DFT (LDA) gives wurtzite AlN with Lu on 33.3% of the cation sites (stress-free, one quasi-random Al32Lu16N48 cell) (remark: the same calculation in r2SCAN+rVV10 missed its lab check) an ordinary component of the high-frequency dielectric tensor, E ⊥ c of 5.44 and an extraordinary component of the high-frequency dielectric tensor, E ∥ c of 5.64.
ωB97M-V//ωB97X-D3(BJ) gives gaseous InCl(NH2) (name: amidochloroindium) an E(cation, optimized) − E(cation, neutral geometry) of -1.13 eV and an energy of the relaxed anion relative to the anion at the neutral geometry of -0.50 eV.
harmonic transition-state theory on RPBE//rev-vdW-DF2 gives the elementary step CH3OH* → CH3* + OH* on Al-terminated γ-phase TiAl(110) (remark: may include the slab's own magnetism; the program warned about an electronic state) a lg(k_fwd/s⁻¹) at 200 °C of 3.2, a lg(k_fwd/s⁻¹) at 300 °C of 5.0, a lg(k_fwd/s⁻¹) at 400 °C of 6.4, a base-10 logarithm of the per-site reverse rate constant in s⁻¹ at 300 °C and unit coverages of -5.5 and a log10 of the reactive sticking coefficient at 300 °C of -8.7.
DFT (PBEsol) gives Pd2Mg in No. 62 (r2SCAN structure, axes b < a < c) a specific Sharvin conductance, (111) plane of 0.396 ×10¹⁵ S/m².
DFT (r2SCAN) gives an In atom (bonded to 6 O; 3.94 Å from the defect) at interstitial H (charge -1; as H on metal; nearest metals Zn at 1.7 Å, In at 2.1 Å, Ga at 2.2 Å, In at 3.2 Å and In at 3.7 Å) in amorphous multicomponent oxide with In, Ga and Zn cations in a mole ratio of 4:1:1 (remark: such values missed their lab check, which had only other elements; a learned potential made the glass; usually not the lowest form at this charge; includes a lasting rearrangement of the glass) a ¹¹⁵In C_Q of 91 MHz and a quadrupole asymmetry parameter η of 0.19.
r2SCAN with HSE06 band edges predicts that Te on C's site in C in Fd-3m (with the pure elements as reservoirs) (remark: not converged with the cell's size; an unsure finite-size correction; not checked against measurements) has a formation energy with the Fermi level at midgap of 18.66 eV and a favored charge state for the Fermi level at the gap center of 2 e.
B2GP-PLYP-D3(BJ)//ωB97X-D3(BJ) predicts that the gas-phase dissociative electron attachment e⁻ + NiCp → Ni⁻ + Cp (remark: not checked against measurements) has a thermodynamic threshold (T = 0 K) of 1.89 eV.
hybrid DFT (HSE06) gives LaTe2 in Pma2 (r2SCAN structure, axes b < a < c) (remark: without dispersion, so weakly bound layers or chains may lie too far apart; its Fermi surface is small, so slight doping could change this greatly) a specific Sharvin conductance, (001) plane of 0.00226 ×10¹⁵ S/m², a specific Sharvin conductance, (100) plane of 0.0115 ×10¹⁵ S/m², a specific Sharvin conductance, (010) plane of 0.00835 ×10¹⁵ S/m², a specific Sharvin conductance, (110) plane of 0.00820 ×10¹⁵ S/m², a specific Sharvin conductance, (101) plane of 0.00865 ×10¹⁵ S/m² and a specific Sharvin conductance, (011) plane of 0.00765 ×10¹⁵ S/m².
PBE0-D4//rev-vdW-DF2 gives gaseous ZrC14H28O5 in the saturated vapor over solid Zr2(acac)2(OiPr)6 (molecular crystal, space group P-1, 1 formula unit per primitive cell) (remark: the same calculation in rev-vdW-DF2 missed its lab check on differences between like compounds; melting and decomposition are ignored; this method overstates metal-organics' vapor pressures, on average over tenfold; the volume may be wrong, to judge by measurements) a mole fraction in the saturated vapor at a total pressure of 1 Torr of 0.00033.
r2SCAN+rVV10 predicts that a freestanding (101)-oriented ZrO2 thin film 8 cation layers thick, cut from the ferroelectric orthorhombic Pca2_1 phase (polar axis c, 1×2 cell, with 1 × (OH⁻ added on the positive face and H⁺ added on the negative face) per 74 Å² cell) (remark: not checked against measurements) has an out-of-plane distance between metal-ion layers 1 and 2, numbered from the positively poled face of 1.537 angstrom, an out-of-plane distance between metal-ion layers 2 and 3, numbered from the positively poled face of 1.957 angstrom, an out-of-plane distance between metal-ion layers 3 and 4, numbered from the positively poled face of 1.824 angstrom, an out-of-plane distance between metal-ion layers 4 and 5, numbered from the positively poled face of 1.839 angstrom, an out-of-plane distance between metal-ion layers 5 and 6, numbered from the positively poled face of 1.828 angstrom and an out-of-plane distance between metal-ion layers 6 and 7, numbered from the positively poled face of 1.937 angstrom.
r2SCAN+rVV10 gives tris(dimethylamino)silane adsorbed on a full inhibitor layer of (dimethylamino)trimethylsilane (bound by SiMe3(NMe2) + H* → SiC3H9* + C2H7N; 2.8 per nm²), less one molecule per cell, on amorphous SiO2 with 4.1 OH per 100 Å² of surface (1.45 nm² cell) (remark: one patch of a glass that a learned potential made; the slab has a lower form) an interatomic distance of the closest molecule–inhibitor hydrogen–hydrogen pair of 2.17 angstrom, a vertical distance of the precursor's Si above the undisturbed layer's highest heavy atom of 0.5 angstrom and a net charge of the adsorbed molecule by Bader charge analysis of 0.02 e.
DFT (PBEsol) gives the band of the antisymmetric As-H stretch of AsH2 bonded to Ge (one mode per cell) at the reacting site after the step AsH3(g) → AsH2* + H* (at the two atoms of one dimer (bare Ge and bare Ge)) on otherwise H-covered Si(001)-2×1 (2.4 nm² cell) (remark: the product may have lower forms) a harmonic normal-mode frequency of 2100 cm⁻¹.
DD-RSH-CAM predicts that a substitutional In atom (In_Ge) in diamond-cubic germanium (remark: an unsure finite-size correction; spin-orbit coupling matters here, and is left out; may be too deep; this method missed its lab check) has a (0/−) CTL above the VBM of 0.12 eV and a (0/−) CTL below the CBM of 0.59 eV. Experimentally, Ge (Fd-3m) has a defect level above the valence band of 0.01 eV (for In, acceptor). Experimentally, Ge (diamond, Fd-3m) has a defect level above the valence band of 0.0112 eV (for In, acceptor).
B2GP-PLYP-D3(BJ)//ωB97X-D3(BJ) predicts that F atom elimination from RuF2(CO)4 upon gas-phase electron capture to leave the RuF(CO)4⁻ anion (remark: not checked against measurements) has a thermodynamic threshold (T = 0 K) of 0.88 eV.
transition-state theory on optB88-vdW//r2SCAN+rVV10 predicts that tricarbonyl(cycloheptatriene)molybdenum adsorbed on a full inhibitor layer of acetic acid (bound by AcOH → C2H3O2* + ½ H2; 5.6 per nm²) on bare TiN(100) (1.78 nm² cell) (remark: not checked against measurements; with estimated vibrations) has an Arrhenius activation energy of molecular desorption at 250 °C of 0.63 eV, a 150 °C rate constant for desorption as the intact molecule, as log10(k/s⁻¹) of 10.4, a 250 °C rate constant for desorption as the intact molecule, as log10(k/s⁻¹) of 11.9 and a 350 °C rate constant for desorption as the intact molecule, as log10(k/s⁻¹) of 12.8.
PBE0-D3(BJ)//ωB97X-D3(BJ) gives the gas-phase dissociative ionization e⁻ + Ir(CNMe) → Ir + CNMe⁺ + 2 e⁻ (CNMe: methyl isocyanide) (remark: not checked against measurements) a thermodynamic threshold (T = 0 K) of 14.02 eV.